First-principles data

crystal & case & theory & zero-point energy [eV] \\
\hline
gaseous Ta(CH2SiMe3)Cl4 & name: tetrachloro(trimethylsilylmethyl)tantalum & ωB97X-D3(BJ) & 3.930 \\